Computed values

HSE06+D3 gives C34H44 in P-1, triclinic (P = 1.5 GPa) a conduction-band effective mass of 3.03 m₀. r2SCAN+D3(BJ)-ATM+SOC gives C14H24Ge2 in C2/m, monoclinic (remark: doubtful) a conduction-band effective mass of 2.38 m₀. r2SCAN meta-GGA gives Mg2HgZn2S5 in I-4m2, tetragonal a conduction-band effective mass of 0.24 m₀. DFT (PBEsol) gives Li2Sc2SiS6 in Cc a conduction-band effective mass of 2.51 m₀.